Computed values

[r2SCAN meta-GGA] Sr2Al2O5 (Ima2): elastic constant C44 = 57.7 GPa, elastic constant C55 = 89.0 GPa, elastic constant C66 = 66.4 GPa